Simulation summary

wurtzite GaN in P63mc, Ni on Ga's site, charge -1, spin 1, about C1 symmetry, nucleus: Ni with 4 N at 2.01 to 2.03 Å, part of the defect and with the most spin by hybrid DFT (HSE06) → spin-up minus spin-down electron count in the atom's Voronoi cell 1.729 electrons, s-orbital spin population in the atom's PAW sphere 0.007 electrons, integrated p spin density inside the atomic PAW sphere 0.025 electrons, d-orbital spin population in the atom's PAW sphere 1.631 electrons
4H-silicon carbide in P6$_{3}$mc, F in an interstitial position neighboring F in an interstitial position, 4H polytype, charge -1, spin 1/2, about Cs symmetry, nucleus: Si with 4 C at 1.85 to 1.89 Å, 4.41 Å from the atom with the most spin by PBEsol on HSE06 geometries (remark: this charge is never the stable one) → spin-up minus spin-down electron count in the atom's Voronoi cell 0.006 electrons
monoclinic hafnium oxide in P2$_{1}$/c, substitutional C impurity at the O site neighboring a substitutional C impurity at the O site, charge +1, spin 1/2, on the O site with 3 Hf at a mean 2.08 Å and the O site with 3 Hf at a mean 2.08 Å, about C1 symmetry, nucleus: Hf with 6 O at 2.04 to 2.25 Å and 1 C at 2.33 Å, 3.25 Å from the atom with the most spin by DD-PBE0 on HSE06 geometries → spin-up minus spin-down electron count in the atom's Voronoi cell 0.052 electrons
alpha-quartz silica in P3$_{2}$21, substitutional Au impurity at the Si site, charge +1, spin 1, about C1 symmetry, nucleus: Au with 4 O at 1.87 to 1.89 Å, part of the defect and with the most spin by PBEsol on HSE06 geometries → spin-up minus spin-down electron count in the atom's Voronoi cell 0.392 electrons
c-silicon, Y in an interstitial position, charge +1, spin 1, about C3v symmetry, nucleus: Si with 4 Si at 2.34 to 2.54 Å and 1 Y at 2.82 Å, 2.82 Å from the atom with the most spin, mean of 3 alike by hybrid DFT (HSE06) (remark: the ground state is unsure) → spin-up minus spin-down electron count in the atom's Voronoi cell 0.079 electrons, integrated p spin density inside the atomic PAW sphere 0.012 electrons, d-orbital spin population in the atom's PAW sphere 0.004 electrons
sinoite (disilicon dinitride oxide), N monovacancy, charge +2, spin 1/2, about C1 symmetry, nucleus: Si with 1 O at 1.62 Å and 3 N at 1.71 to 1.75 Å, 2.91 Å from the atom with the most spin by DD-PBE0 on HSE06 geometries (remark: this charge is never the stable one) → spin-up minus spin-down electron count in the atom's Voronoi cell 0.006 electrons
hexagonal lanthanum oxide in P$\bar{3}$m1, substitutional Al impurity at the La site, charge +1, spin 1/2, about Cs symmetry, nucleus: La with 7 O at 2.35 to 2.77 Å, 4.98 Å from the atom with the most spin, mean of 2 alike by r2SCAN on HSE06 geometries → spin-up minus spin-down electron count in the atom's Voronoi cell 0.000 electrons
HfZrO4 in Pc, F on O's site next to interstitial H, polar orthorhombic phase, Hf and Zr in alternate (001) planes, charge +1, spin 1/2, on the O site with 1 Hf and 2 Zr at a mean 2.11 Å, about C1 symmetry, nucleus: Zr with 6 O at 2.10 to 2.40 Å and 1 F at 2.20 Å, with the most spin by DD-PBE0 on HSE06 geometries (remark: this charge is never the stable one) → spin-up minus spin-down electron count in the atom's Voronoi cell 0.443 electrons
beta-silicon nitride, substitutional Hf impurity at the Si site, charge -1, spin 1/2, about Cs symmetry, nucleus: Si with 4 N at 1.72 to 1.74 Å, 4.6 Å from the atom with the most spin by r2SCAN on HSE06 geometries → spin-up minus spin-down electron count in the atom's Voronoi cell 0.021 electrons
IGZO in P2/m, antisite Zn on the Ga sublattice, Ga and Zn ordered in rows, charge +1, spin 1, about Cs symmetry, nucleus: Zn with 5 O at 1.93 to 2.18 Å, part of the defect, 2.07 Å from the atom with the most spin by DD-PBE0 on HSE06 geometries → spin-up minus spin-down electron count in the atom's Voronoi cell -0.003 electrons
zinc-blende Si$_{0.5}$Ge$_{0.5}$ in F$\bar{4}$3m, Ge monovacancy, an ordered alloy, charge -2, spin 1, about D2d symmetry, nucleus: Ge with 4 Si at 2.40 to 2.42 Å, 6.37 Å from the atom with the most spin, mean of 4 alike by PBEsol on HSE06 geometries (remark: a lower, rearranged state exists; the state is in doubt) → spin-up minus spin-down electron count in the atom's Voronoi cell 0.015 electrons
C in Fd-3m, Cl on C's site, charge -1, spin 1, about C2v symmetry, nucleus: C with 3 C at 1.48 to 1.49 Å and 1 Cl at 2.08 Å, with the most spin, mean of 2 alike by r2SCAN on HSE06 geometries → spin-up minus spin-down electron count in the atom's Voronoi cell 0.544 electrons
rutile SnO2 in P42/mnm, vacancy of Sn next to interstitial H, charge -2, spin 1/2, about C1 symmetry, nucleus: Sn with 6 O at 2.02 to 2.07 Å, 2.07 Å from the atom with the most spin by DD-PBE0 on HSE06 geometries → spin-up minus spin-down electron count in the atom's Voronoi cell -0.007 electrons